Compound  Space group  Case  Functional  Remark  Result
RhSbSe₄  -  As at the Se position (next to 1 Rh and 2 Sb) in a sheet, site fraction 1/24  DFT-PBEsol  -  substitution energy 1.32 eV
La₂PdCu₃Sn₄  C222, no. 21  Bi at the Sn position (site 2 of 3), site fraction 1/12  HSE03  -  DOS within ~0.4 eV of EF 0.364 states/eV per atom
IrCo₄Pt  P3̄m1, no. 164  (101̄0) surface, 4.5 Å thick  DFT-HSE06  doubtful: it includes the strain energy of another functional's geometry  surface energy 1.86 J/m²
Ba3Sr2Pd  Immm  In substituting for Pd, 25% In  DFT-r2SCAN  -  unit-cell edge length a 4.580 angstrom; b-axis length 6.457 angstrom; c 22.52 angstrom; mean dopant–neighbour distance over the 6 closest atoms 3.410 angstrom; lattice volume change on a per-atom basis 3.792 %
TiSe₃  P2₁/m, no. 11  -  rev-vdW-DF2  -  DOS within ~0.4 eV of EF 0.255 states/eV per atom
RbKAuSb  P21/m  Ca substituting for Rb, 1 in 8  DFT (LDA)  doubtful  total magnetic moment per cell 0.001 μB; highest spin moment of any atom 0.000 μB
ordered GeSe₀.₅Te₀.₅  R3m, no. 160  two-dimensional structure, 3L  LDA+SOC  doubtful  work function Φ 3.85 eV
Mg4Ga2N  I41/amd  -  r2SCAN+D4  -  DOS within ~0.4 eV of EF 0.140 states/eV per atom
ordered Zn₀.₇₅Hg₀.₂₅Se₀.₅Te₀.₅  Cm, no. 8  -  Stillinger-Weber (force field)  -  shear sound speed (polycrystalline) 1.994 km s⁻¹; elastic-constant Debye temperature TD 222.2 K
Sc₃O  P6₃22, no. 182  (112̄0) surface, 5.6 Å thick  DFT-r2SCAN  -  surface energy 1.55 J/m²
BaLaBi  I4/mmm, no. 139  (100) surface, 4.9 Å thick  DFT-r2SCAN  -  surface energy 0.61 J/m²
Pd5Au  C2/m  (010) surface, 4.1 Å film  DFT-PBEsol  -  theoretical band gap 0.00 eV